First-principles data

formula  symmetry  system  functional  nearest-neighbour H–Si distance, charge state +2 [Å]  off-centre displacement of the H atom at charge +2 [Å]  nearest-neighbour H–Si distance, charge state 0 [Å]  off-centre displacement of the H atom at charge 0 [Å]  nearest-neighbour H–Si distance, charge state -1 [Å]  off-centre displacement of the H atom at charge -1 [Å]
alpha-trisilicon tetranitride  P31c  nitrogen-site hydrogen (H_N), Wyckoff 2a site, 3-fold coordinated by Si, mean neighbour distance 1.73 Å  DD-RSH-CAM  1.94  0.03  1.42  0.68  1.45  0.82